{"formula": "AuCaSb", "sg": "P63mc, #186", "case": "-2.4% uniaxial strain along [1-100]", "xc": "GAM", "remark": "doubtful: this method may have relaxed the cell to another structure than the given one", "average DOS within approximately ±0.2 eV of the Fermi level [states/eV per atom]": 0.106, "energy relative to the unstrained structure [meV atom⁻¹]": 2.900, "stress along the uniaxial loading direction (positive for tension) [GPa]": -1.465}
{"formula": "PbMnF6", "sg": "R-3", "xc": "PBEsol+DMFT", "largest screened d-shell local moment in the paramagnetic phase [μ_B]": 2.971, "largest instantaneous d-shell moment m_inst [μ_B]": 3.118}
{"formula": "AlIn2P2Sb", "sg": "P-3m1, #164", "xc": "GGA-PBEsol", "softest optical mode frequency at q = 0 (negative if unstable) [cm-1]": 67.20}
{"formula": "V3C4", "sg": "Immm, #71", "xc": "HSE06 hybrid DFT", "average DOS within approximately ±0.2 eV of the Fermi level [states/eV per atom]": 0.327}
{"formula": "AlP", "sg": "I4mm, #107", "xc": "DFT-LDA", "average DOS within approximately ±0.2 eV of the Fermi level [states/eV per atom]": 0.302, "mean Fermi speed [10⁵ m/s]": 6.713}
{"formula": "InBN2", "sg": "P-4m2", "xc": "PET-MAD-S 1.6 (machine-learned potential)", "enthalpy of formation [eV/atom]": -0.09}
{"formula": "Ga3AuSc2", "sg": "P3m1, #156", "xc": "HSE06 hybrid DFT", "average DOS within approximately ±0.2 eV of the Fermi level [states/eV per atom]": 0.178, "GH [GPa]": 61.33, "isotropic Young's modulus in the Voigt–Reuss–Hill (VRH) scheme [GPa]": 151.6, "c11 [GPa]": 191.4, "c12 [GPa]": 85.43, "c13 [GPa]": 45.01}
{"formula": "AuGeSb", "sg": "P213", "xc": "optB88-vdW", "remark": "doubtful", "average DOS within approximately ±0.4 eV of the Fermi level [states/eV per atom]": 0.401}
{"formula": "Mg4ZnS3Se2", "sg": "Cm", "xc": "r2SCAN meta-GGA", "remark": "doubtful", "hole effective mass mh* harmonically averaged over directions [mₑ]": 0.662}
{"formula": "GaMg", "sg": "R-3m, #166", "xc": "HSE06 hybrid DFT", "calculated VBM–CBM gap [eV]": 0.00}
{"formula": "NbMo3CN", "sg": "Imm2", "xc": "SevenNet-0 (machine-learned potential)", "K0 [GPa]": 253}
{"formula": "AlRu2Nb", "sg": "Fm-3m, #225", "xc": "optB86b-vdW", "remark": "without LO-TO splitting", "highest Γ-point phonon frequency [cm-1]": 302}
{"formula": "Ga2Cu2YLa", "sg": "P-3m1, #164", "xc": "vdW-DF2", "calculated VBM–CBM gap [eV]": 0.00}
{"formula": "TiZrHf2O8", "sg": "Cmm2, #35", "case": "-2.4% biaxial strain in the (001) plane", "xc": "GGA-PBEsol", "softest optical mode frequency at q = 0 (negative if unstable) [cm-1]": 49.87, "average high-frequency dielectric constant": 5.612, "static refractive index n(0) averaged over directions": 2.369}
{"formula": "BaHN", "sg": "Pnma", "xc": "PET-MAD-S 1.6 (machine-learned potential)", "softest optical mode frequency at q = 0 (negative if unstable) [cm-1]": 41.18}
{"formula": "Ta2MgC", "sg": "R-3m, #166", "xc": "r²SCAN+SOC", "average DOS within approximately ±0.2 eV of the Fermi level [states/eV per atom]": 0.362, "mean Fermi speed [10⁵ m/s]": 2.743}